First-principles data

At the DD-r2SCAN level, P on Si's site in ZrSiO4 [I41/amd] (net spin 1 μB at charge 0 and 0 μB at charge -1, in a metastable form at charge 0) (remark: one charge is never the lowest (negative U); it has rearranged away from the named sites; a lower electronic state was found; one vibration describes it poorly; such barriers missed their lab check, and real ones can be far lower) shows a classical barrier for electron capture at charge state 0 (configuration-coordinate diagram) of 0.00 eV, a Marcus barrier height for electron trapping at the defect with charge 0 of 0.01 eV, a classical barrier for hole capture at charge state -1 (configuration-coordinate diagram) of 2.33 eV and a nonradiative hole capture barrier in the Marcus approximation, charge state -1 before capture of 0.73 eV.

According to HISS, a N atom occupying an O lattice site (N_O) in hafnon (hafnium silicate) (μ_tot(q = +5) = 0 μB, μ_tot(q = +4) = 1 μB, q = +4 in a metastable atomic configuration) (remark: it has rearranged away from the named sites; the same atoms are lower as another defect; an unsure charge correction; one vibration describes it poorly; such barriers missed their lab check, and real ones can be far lower) has a classical barrier for hole capture at charge state +4 (configuration-coordinate diagram) of 1.11 eV.

At the HSE06 level, a vacancy of Al in θ-Al2O3 [C2/m] (on the Al site with 4 O neighbours at a mean 1.77 Å, net spin 1 μB at charge -2 and 0 μB at charge -3) (remark: an unsure charge correction; such barriers missed their lab check, and real ones can be far lower) shows a classical barrier for electron capture at charge state -2 (configuration-coordinate diagram) of 1.28 eV, a Marcus barrier height for electron trapping at the defect with charge -2 of 1.29 eV and a nonradiative hole capture barrier in the Marcus approximation, charge state -3 before capture of 0.16 eV.

At the HISS level, the vacancy–P complex (v_Si–P_Si) in alpha-quartz silica [P3221] (net spin moment: 2 μB for charge +1, 1 μB for charge 0) (remark: one vibration describes it poorly; such barriers missed their lab check, and real ones can be far lower) shows a classical barrier for electron capture at charge state +1 (configuration-coordinate diagram) of 0.80 eV, a Marcus barrier height for electron trapping at the defect with charge +1 of 0.36 eV and a nonradiative hole capture barrier in the Marcus approximation, charge state 0 before capture of 0.02 eV.

According to HSE06, a vacancy of Si next to interstitial H in zinc-blende SiGe [F-43m] (an ordered alloy, net spin 2 μB at charge -1 and 1 μB at charge -2) (remark: the spin is unsure; from an extrapolated curve; such barriers missed their lab check, and real ones can be far lower) has a classical barrier for electron capture at charge state -1 (configuration-coordinate diagram) of 0.02 eV and a classical barrier for hole capture at charge state -2 (configuration-coordinate diagram) of 1.18 eV.

At the HSE06 level, a Mn atom occupying a Ti lattice site (Mn_Ti) in rutile (titanium dioxide) (net spin moment: 4 μB for charge +1, 3 μB for charge 0) (remark: the same atoms are lower as another defect; depends on the cell's size; the host also self-traps holes; from an extrapolated curve; such barriers missed their lab check, and real ones can be far lower) shows a classical barrier for hole capture at charge state 0 (configuration-coordinate diagram) of 0.15 eV and a nonradiative hole capture barrier in the Marcus approximation, charge state 0 before capture of 0.15 eV.

According to r2SCAN, a Rh atom occupying a Hf lattice site (Rh_Hf) in HZO [Pc] (μ_tot(q = -2) = 1 μB, μ_tot(q = -3) = 0 μB, q = -3 in a metastable atomic configuration) (remark: a lower electronic state was found; such barriers missed their lab check, and real ones can be far lower) has a classical barrier for electron capture at charge state -2 (configuration-coordinate diagram) of 0.06 eV and a Marcus barrier height for electron trapping at the defect with charge -2 of 0.04 eV.

At the HISS level, Pt on Zr's site in monoclinic ZrO2 [P21/c] (net spin 2 μB at charge +2 and 1 μB at charge +1) (remark: the same atoms are lower as another defect; the host also self-traps holes; such barriers missed their lab check, and real ones can be far lower) shows a classical barrier for hole capture at charge state +1 (configuration-coordinate diagram) of 0.03 eV and a nonradiative hole capture barrier in the Marcus approximation, charge state +1 before capture of 0.03 eV.

At the DD-r2SCAN level, the Zr–La complex (Zr_Hf–La_Hf) in m-hafnia (net spin moment: 1 μB for charge 0, 0 μB for charge -1) (remark: the host also self-traps holes; from an extrapolated curve; such barriers missed their lab check, and real ones can be far lower) shows a classical barrier for hole capture at charge state -1 (configuration-coordinate diagram) of 0.00 eV and a nonradiative hole capture barrier in the Marcus approximation, charge state -1 before capture of 0.01 eV.

At the DD-r2SCAN level, the vacancy–Al complex (v_Ga–Al_Ga) in IGZO [P2/m] (ordered cations, spin moment of 0 μB in the -1 charge state and 1 μB in the -2 charge state, with the -1 state in a metastable geometry) (remark: one charge is never the lowest (negative U); a lower electronic state was found; such barriers missed their lab check, and real ones can be far lower) shows a classical barrier for hole capture at charge state -2 (configuration-coordinate diagram) of 0.07 eV and a nonradiative hole capture barrier in the Marcus approximation, charge state -2 before capture of 0.07 eV.

According to DD-r2SCAN, the vacancy–Ca complex (v_O–Ca_Ga) in beta-gallium(III) oxide (Ga site: 6-fold O coordination, mean distance 2.00 Å, O site: 3-fold Ga coordination, mean distance 1.87 Å, net moment 1 μB (q = 0) and 0 μB (q = -1), metastable geometry for q = 0) (remark: one charge is never the lowest (negative U); such barriers missed their lab check, and real ones can be far lower) has a classical barrier for electron capture at charge state 0 (configuration-coordinate diagram) of 0.15 eV and a Marcus barrier height for electron trapping at the defect with charge 0 of 0.17 eV.

According to HISS, an Ir atom occupying an Al lattice site (Ir_Al) in aluminum nitride (μ_tot(q = -2) = 2 μB, μ_tot(q = -3) = 1 μB, q = -3 in a metastable atomic configuration) (remark: the carrier changes its orbital on the way; from an extrapolated curve; such barriers missed their lab check, and real ones can be far lower) has a classical barrier for electron capture at charge state -2 (configuration-coordinate diagram) of 0.00 eV.

At the r2SCAN level, the vacancy–Se complex (v_As–Se_As) in gallium arsenide (net spin moment: 1 μB for charge +1, 0 μB for charge 0) (remark: one charge is never the lowest (negative U); one vibration describes it poorly; such barriers missed their lab check, and real ones can be far lower) shows a classical barrier for hole capture at charge state 0 (configuration-coordinate diagram) of 0.06 eV.

According to HSE06, a vanadium atom occupying a Si lattice site neighboring a Ga atom occupying a Si lattice site in 4H-silicon carbide [P63mc] (Si(h) and Si(k) sites, total magnetization 1 μ_B (q = -1) and 2 μ_B (q = -2)) (remark: the pair isn't bound at some charges; such barriers missed their lab check, and real ones can be far lower) has a classical barrier for electron capture at charge state -1 (configuration-coordinate diagram) of 0.02 eV and a Marcus barrier height for electron trapping at the defect with charge -1 of 0.02 eV.

At the DD-r2SCAN level, the Ti–Mg complex (Ti_Si–Mg_Si) in beta-silicon nitride [P63/m] (net spin moment: 1 μB for charge +1, 0 μB for charge 0) (remark: from an extrapolated curve; such barriers missed their lab check, and real ones can be far lower) shows a classical barrier for hole capture at charge state 0 (configuration-coordinate diagram) of 0.00 eV and a nonradiative hole capture barrier in the Marcus approximation, charge state 0 before capture of 0.01 eV.

At the HSE06 level, Co on Ga's site in zinc-blende GaP [F-43m] (net spin 2 μB at charge 0 and 3 μB at charge -1) (remark: depends on the cell's size; from an extrapolated curve; such barriers missed their lab check, and real ones can be far lower) shows a classical barrier for hole capture at charge state -1 (configuration-coordinate diagram) of 0.07 eV.